Calculated properties

formula, system, functional, result
isolated system of one neutral lithium atom and one neutral iodine atom, in the lowest electronic state located, scalar-relativistic r2SCAN, HOMO energy at 0.1 Å -2.29 eV; HOMO energy at 0.125 Å -2.07 eV; HOMO energy at 0.15 Å -2.12 eV; HOMO energy at 0.2 Å -4.38 eV; HOMO energy at 0.25 Å -5.42 eV; HOMO energy at 0.3 Å -4.84 eV
an isolated pair of neutral W atoms, lowest electronic state found, scalar-relativistic r2SCAN, HOMO energy at 1.6 Å -4.42 eV; HOMO energy at 1.8 Å -4.39 eV; HOMO energy at 2 Å -4.11 eV
isolated system of one neutral carbon atom and one neutral molybdenum atom, in the lowest electronic state located, scalar-relativistic r2SCAN, HOMO energy at 1.5 Å -4.08 eV
neutral V atom interacting with a second neutral V atom in vacuum, in the lowest electronic state located, scalar-relativistic r2SCAN, HOMO energy at 0.2 Å -4.64 eV; HOMO energy at 0.25 Å -3.15 eV; HOMO energy at 0.3 Å -4.36 eV; HOMO energy at 0.35 Å -4.19 eV; HOMO energy at 0.4 Å -3.93 eV; HOMO energy at 0.45 Å -3.84 eV
an isolated pair of neutral Br and Bi atoms, lowest electronic state found, scalar-relativistic r2SCAN, HOMO energy at 0.35 Å -4.23 eV; HOMO energy at 0.4 Å -2.54 eV; HOMO energy at 0.45 Å -2.69 eV; HOMO energy at 0.5 Å -3.19 eV; HOMO energy at 0.6 Å -3.31 eV; HOMO energy at 0.7 Å -3.11 eV
isolated system of one neutral sodium atom and one neutral cobalt atom, in the lowest electronic state located, scalar-relativistic r2SCAN, HOMO energy at 0.45 Å -7.46 eV; HOMO energy at 0.5 Å -7.61 eV; HOMO energy at 0.6 Å -6.65 eV; HOMO energy at 0.7 Å -6.07 eV; HOMO energy at 0.8 Å -5.24 eV; HOMO energy at 0.9 Å -4.18 eV
isolated system of one neutral ruthenium atom and one neutral osmium atom, in the lowest electronic state located, scalar-relativistic r2SCAN, HOMO energy at 1.5 Å -3.93 eV; HOMO energy at 1.6 Å -4.00 eV; HOMO energy at 1.8 Å -4.13 eV; HOMO energy at 2 Å -4.52 eV
isolated system of one neutral fluorine atom and one neutral scandium atom, in the lowest electronic state located, scalar-relativistic r2SCAN, HOMO energy at 1.5 Å -4.06 eV
isolated system of one neutral argon atom and one neutral krypton atom, in the lowest electronic state located, scalar-relativistic r2SCAN, HOMO energy at 3 Å -9.16 eV; HOMO energy at 3.25 Å -9.41 eV; HOMO energy at 3.5 Å -9.54 eV
an isolated pair of neutral Fe atoms, lowest electronic state found, scalar-relativistic r2SCAN, HOMO energy at 1.2 Å -3.33 eV; HOMO energy at 1.3 Å -3.80 eV; HOMO energy at 1.4 Å -3.28 eV; HOMO energy at 1.5 Å -3.65 eV; HOMO energy at 1.6 Å -3.89 eV; HOMO energy at 1.8 Å -3.45 eV
an isolated pair of neutral Fe and Ge atoms, lowest electronic state found, scalar-relativistic r2SCAN, HOMO energy at 1.2 Å -4.06 eV; HOMO energy at 1.3 Å -4.24 eV; HOMO energy at 1.4 Å -4.33 eV; HOMO energy at 1.5 Å -4.07 eV; HOMO energy at 1.6 Å -3.97 eV; HOMO energy at 1.8 Å -4.48 eV
isolated system of one neutral indium atom and one neutral gold atom, in the lowest electronic state located, scalar-relativistic r2SCAN, HOMO energy at 1.5 Å -4.08 eV; HOMO energy at 1.6 Å -4.36 eV; HOMO energy at 1.8 Å -4.73 eV; HOMO energy at 2 Å -5.00 eV; HOMO energy at 2.2 Å -5.18 eV; HOMO energy at 2.4 Å -5.29 eV